Calculated properties

When InPtHfLi in No. 216 is calculated with r²SCAN, the volume is 16.9 Å³ per atom.

When Mo₂VS₄ in No. 12 is calculated with r²SCAN (remark: not the ground state), the Mo–neighbour distance averaged over the 6 closest atoms is 2.479 Å.

When AgY₃Mg₃Si₂ in No. 189 is calculated with GGA-PBEsol (remark: without LO-TO splitting), the highest optical phonon frequency at Γ is 298 1/cm.

We ran GGA-PBEsol on Zn₅MgS₂Se₄ in No. 8 (ε_[001] = -0.5%, uniaxial) and found that its strain energy per atom is 0.170 meV/atom and its uniaxial stress (+ tensile, − compressive) is -0.498 GPa.

When Rb5LiO6 in Imm2 is calculated with vdW-DF2, the heat of formation is -1.36 eV/atom.

We ran HSE on Ta₂O₅ in No. 59 (ε_[010] = +3%, uniaxial) and found that its computed energy gap is 3.74 eV. As measured, unstrained Ta2O5 (phase not stated) has a band gap of 4.0 eV (approximate).

When TiAgAl in P63/mmc is calculated with TPSS, the volume is 16.4 Å³ per atom.

When Pt3Ni2 in C2/m (on the lattice of Rh3Ni2) is calculated with GGA-PBEsol, the lowest q = 0 optical phonon frequency ν_opt (minus sign if imaginary) is 127.4 1/cm.